Computed values

We ran ωB97M-V//r2SCAN+rVV10 on TMA on the clean MgO(100) surface (coverage 0.71 per nm², intact) (remark: not checked against measurements; counts from the monomer, though the vapour can be largely dimers) and found that its Ead (negative values indicate attraction to the surface) is -2.01 eV. When SiH2I2 adsorbed on a full inhibitor layer of aniline (bound by aniline → C6H6N* + ½ H2; 5.4 per nm²) on bare Cu(111) (1.48 nm² cell, gas at 10 Pa) is calculated with transition-state theory on optB88-vdW//r2SCAN+rVV10 (remark: not checked against measurements; with estimated vibrations), the log10 θ_mol,eq (fractional, non-reactive) at 400 °C is -10.6. When the gas-phase dissociation HfO(OH)⁺ → Hf(OH)⁺ + O is calculated with ωB97M-V//ωB97X-D3(BJ) (remark: not checked against measurements; spin-contaminated), the 0 K dissociation energy is 6.36 eV. We ran r2SCAN+SOC on Y3Rh2Si3 (Cmcm) (r2SCAN structure, axes a < b < c) and found that its ballistic-limit conductance per cross-sectional area, current crossing the (111) plane is 0.309 ×10¹⁵ S/m². When an O atom (bonded to 1 Ga and 2 Zn; 2.77 Å from the defect) at an O vacancy holding one H (charge +1; as H on metal; the missing O was bonded to 2 In and 2 Zn; nearest metals Zn at 1.9 Å, In at 2.1 Å, In at 2.9 Å, Zn at 3.1 Å and Ga at 3.1 Å) in amorphous multicomponent oxide with In, Ga and Zn cations in a mole ratio of 3:1:2 is calculated with HSE06 on r2SCAN geometries (remark: such values missed their lab check; a learned potential made the glass), the ¹⁷O quadrupolar coupling constant C_Q is -4.67 MHz. We ran r2SCAN+rVV10 on the reaction P=O + H2O → P(OH)-OH of one molecule with one P=O bond in phosphosilicate glass with one P to eight Si (modelled as Si32P4O74) (at one 1.46 Å bond picked as typical, with the attacked P bonded to 4 O, and the double bond's O to 1 P, with the molecule beside it, before it reacts) (remark: the glass is a bond-switching model) and found that its distance from the attacked P to the double bond's O is 1.46 Å, its distance between the attacked P and the O of the molecule is 3.84 Å, its r(O_mol···H_transferred) is 0.97 Å and its distance from the double bond's O to the transferred H is 2.07 Å. We ran HSE06 on r2SCAN geometries on an O atom (bonded to 1 In and 2 Ga; 2.47 Å from the defect) at an O vacancy holding two H (charge 0; as two H on metals; the missing O was bonded to 2 Ga and 1 Zn; nearest metals Ga at 1.7 Å, Ga at 1.9 Å, Zn at 2.0 Å, Zn at 3.8 Å and In at 3.9 Å) in InGaZnO4 with an amorphous structure (remark: such values missed their lab check; a learned potential made the glass) and found that its ¹⁷O quadrupolar coupling constant C_Q is 7.08 MHz. We ran rev-vdW-DF2//r2SCAN+rVV10 on PH3 adsorbed on bare AlN(10-10) (coverage 1.08 per nm², intact) (remark: not checked against measurements) and found that its Ead (negative values indicate attraction to the surface) is -1.04 eV. We ran ωB97M-V/SMD//B3LYP-D4 on the second transition state in the aqueous cleavage of the Ti-O bond of Ti(OH)3-OTi(OH)3 (a cluster model of TiO2) by HF2⁻ (3 further explicit waters, etchant at 1 mol/L, a path on which the metal first binds the new group; at this point: Ti-F forms) and found that its Wiberg bond index of the Ti–O bond to the leaving group is 0.76, its intrinsic atomic orbital partial charge on the central titanium atom is 1.54 e, its IAO charge q(O) of the leaving atom is -0.75 e and its Wiberg index for the partially formed Ti-F bond is 0.08. We ran ωB97X-D3(BJ) on gaseous SeHEt (name: ethylhydridoselenium) and found that its ZPE is 2.018 eV. When (La, Nb) co-doped monoclinic HfO2 (P21/c) with 6.25% La and 6.25% Nb on the cation sites (clamped to the polar phase's (001) plane at -2% biaxial strain, in its own lowest orientation, one quasi-random Hf28La2Nb2O64 cell) is calculated with HSE06 on r2SCAN+rVV10 geometries (remark: not checked against measurements), the calculated bandgap energy (counting any defect levels) is 4.55 eV. We ran rev-vdW-DF2 on 3L-WS2 in the AbA-BcB-AbA configuration (sites lettered from the bottom, anions in capitals, doped by two symmetric gates, carriers at 300 K, atoms held fixed) (remark: not checked against measurements; rough if the carriers fill a light pocket) and found that its height of the Fermi level above the top of the valence band at 3×10¹³ holes per square centimeter is -91 meV, its height of the Fermi level above the top of the valence band at 1×10¹³ holes per square centimeter is -20 meV, its height of the Fermi level above the top of the valence band at 0.3×10¹³ holes per square centimeter is 23 meV, its Fermi energy measured from the conduction band edge at a sheet electron density of 0.3×10¹³ cm⁻² is -80 meV, its Fermi energy measured from the conduction band edge at a sheet electron density of 1×10¹³ cm⁻² is -47 meV and its Fermi energy measured from the conduction band edge at a sheet electron density of 3×10¹³ cm⁻² is -14 meV. When a Hf monomer on Mo(110) is calculated with PBEsol (remark: the same calculation in r2SCAN+rVV10 missed its lab check on barriers), the Ed (hopping, easiest direction) is 0.356 eV. When the aqueous cleavage of the W-O bond of WO2(OH)-OWO2OH (a cluster model of WO3) by HF (3 further explicit waters, etchant at 1 mol/L, a path on which the metal first binds the new group) is calculated with ωB97M-V/SMD//B3LYP-D4 (remark: this method missed its lab check; the metal has fewer neighbors than in many solids, so may react far more easily than its film; the metal may hold too few waters; ωB97M-V's barriers on metals are below measured ones; forms with a further bridge, which can be much lower, were left out), the ΔE‡_elec(gas) contribution to ΔG‡ (25 °C) is 45.5 kJ/mol, the contribution of implicit solvation to the free energy of activation at 25 °C is 8.0 kJ/mol, the zero-point vibrational energy (ZPVE) contribution to the Gibbs energy of activation at 25 °C is -6.0 kJ/mol, the thermal enthalpy term ΔH‡_therm of the Gibbs energy of activation at 25 °C is -1.7 kJ/mol and the −TΔS‡ at 25 °C is 0.7 kJ/mol. When the gas-phase dissociative electron attachment e⁻ + Hf(NMe2)3(OEt) → Hf(NMe2)3⁻ + OEt is calculated with r2SCAN-D4//ωB97X-D3(BJ) (remark: not checked against measurements; a structure keeps a stray imaginary mode), the minimum energy thermochemically required for the reaction at 0 K is 4.94 eV. When a gain peak (mostly the O-H stretch of hydrogen-bonded OH bonded to Si) in the infrared difference spectrum (after less before, reacting groups only, field normal to the surface, 20 cm-1 line width) of the step O-H* + SiMe2(NMe2)2 → O-SiMe2(NMe2)* + HNMe2 on hydroxylated (101) face of α-cristobalite SiO2 with 4.9 OH nm⁻² present as single silanols (1.6 nm² cell) is calculated with r2SCAN+rVV10 (remark: not checked against measurements; the product may have lower forms), the gain in integrated IR intensity per cell, taken as that of one line of matching height is 1200 km/mol.